Computed values

formula	case	theory	remark	result
bare monoclinic HfO2(001)	Si atom (in C3H9Si; bonded to 3 C, and to O of the surface) of reacted SiMe3(NHSiMe3) (split into C3H10NSi (on Hf) and C3H9Si (on O)), coverage 0.95 per nm²	PBEsol ΔSCF on r²SCAN+rVV10 geometries	its lab check passed, but had no case like this; the surface is metastable, as it has a lower form; other products may be lower	core-level Si 2p3/2 binding energy (from the vacuum level of the adsorbate-free surface, calibrated to one measured line) 106.35 eV
adsorbate-free (100) surface of Si$_{0.5}$Ge$_{0.5}$ with p(2×2)-ordered tilted dimers	surface Si atom (bonded to 3 Ge, and to Cl of the adsorbate; 0.5 Å below the adsorbate-free surface's top heavy atom) beside reacted SiCl4 (split into Cl3Si (on Ge) and Cl (on Si)), coverage = 0.82/nm2	HSE06 ΔSCF on r²SCAN+rVV10 geometries	its lab check passed, but had no case like this; one random arrangement of the alloy; other products may be lower	core-level Si 2p3/2 binding energy (from the vacuum level of the adsorbate-free surface, calibrated to one measured line) 105.08 eV; core-level Si 2p3/2 binding-energy shift (relative to the substrate's own line) 0.85 eV
Si(100)-(2×1), with one H on each dimer atom	surface Si atom (bonded to 2 H and 2 Si; 0.1 Å above the adsorbate-free surface's top heavy atom) beside adsorbed atomic H, coverage 0.85 per nm²	r²SCAN ΔSCF on r²SCAN+rVV10 geometries	its lab check passed, but had no case like this; a bond of the surface opens	core-level Si 2p3/2 binding energy (from the vacuum level of the adsorbate-free surface, calibrated to one measured line) 104.29 eV; core-level Si 2p3/2 binding-energy shift (relative to the substrate's own line) 0.44 eV; initial-state part of the Si 2p3/2 shift (relative to the substrate's own line) -0.09 eV; final-state (screening) part of the Si 2p3/2 shift (relative to the substrate's own line) 0.53 eV
bare β-Si3N4(0001)	surface Si atom (bonded to H and 3 N; 0.3 Å below the adsorbate-free surface's top heavy atom) beside reacted SiH3(NiPr2) (split into C6H14NSi (on N and Si), H (on Si) and 2 × H (on N)), coverage 0.67 per nm²	r²SCAN ΔSCF on r²SCAN+rVV10 geometries	its lab check passed, but had no case like this; the surface is metastable, as it has a lower form; other products may be lower	core-level Si 2p3/2 binding energy (from the vacuum level of the adsorbate-free surface, calibrated to one measured line) 106.88 eV; core-level Si 2p3/2 binding-energy shift (relative to the substrate's own line) 0.07 eV; initial-state part of the Si 2p3/2 shift (relative to the substrate's own line) -0.01 eV; final-state (screening) part of the Si 2p3/2 shift (relative to the substrate's own line) 0.08 eV